Computed values

MgCu<sub>2</sub>SiS<sub>4</sub> in Pmn2<sub>1</sub>
functional: HSE06+D3
formation energy: -0.86 eV/atom

tetragonal caesium superoxide in I4/mmm
functional: HSE06 hybrid DFT
formation energy: -0.84 eV/atom
experiment: formation enthalpy -278 kJ/mol (tetragonal)